First-principles data

Ni substitution for Mo at the (112)[1-10] symmetric tilt GB in C11b-type MoSi₂, most stable site, solute coverage of 1 atom per 0.82 nm² by r2SCAN → shortest Ni-Si distance from the solute 2.37 angstrom, shortest Ni-Mo distance from the solute 2.96 angstrom, Bader partial charge of the Ni impurity atom -0.30 e, Voronoi volume of the Ni solute 13.4 Å^3